Calculated properties

[optB88-vdW//rev-vdW-DF2] the reaction CH3OH* → CH2OH* + H* on Rh(111) precovered with 6.0 CO per nm², 1.01 nm² cell (remark: not checked against measurements): surface reaction energy ΔE, each adsorbate in its own cell = 0.13 eV
[r²SCAN] non-crystalline InGaZnO4 formed by cooling at 270 kelvin per picosecond, O atom (bonded to 1 In, 1 Ga and 2 Zn at 1.93 to 2.19 Å), melt-quench model no. 1, without defects (remark: such values missed their lab check; a learned potential made the glass): C_Q (e²qQ/h) of ¹⁷O = 1.28 MHz, η_Q = 0.76